We ran r²SCAN-D4//ωB97X-D3(BJ) on the gas-phase dissociative ionization e⁻ + GeMe2 → GeMe⁺ + CH3 + 2 e⁻ (remark: not checked against measurements; a structure keeps a stray imaginary mode) and found that its thermodynamic threshold energy at 0 K is 9.65 eV.
When an H interstitial near the Al2O3/GaN(0001) interface (0.8 Å into the GaN from interface 2, the N face, (000-1), of GaN against Al2O3, bonded to 1 N at charge +1, bonded to 3 Al at charge -1) is calculated with r2SCAN (remark: one site in one model; a metastable level in HSE06; the H stays a proton, with its electrons on the stack's own atoms; its depth differs with its charge; the same calculation in HSE06 missed its lab check), the ε(0/-1) − E_VBM, GaN is 0.77 eV.